Simulation summary

Task: estimate the r2SCAN meta-GGA result for an O atom (bonded to 1 In, 1 Ga and 2 Zn; 3.70 Å from the defect) at interstitial H (charge -1; as H on metal; nearest metals Ga at 1.6 Å, Zn at 1.7 Å, Ga at 3.1 Å, Ga at 3.1 Å and Ga at 3.1 Å) in low-density a-InGaZnO₄ model with ρ = 5.53 g·cm⁻³ (remark: not checked against measurements; a learned potential made the glass; usually not the lowest form at this charge; without the cell's charged background, about 0.2 eV higher per unit of positive charge; with the core hole its sign may differ).
Answer: initial-state O 1s core-level binding energy shift relative to the O average in the defect-free film 0.07 eV and initial-state ΔBE(O 1s) vs. the same atom without the defect 0.06 eV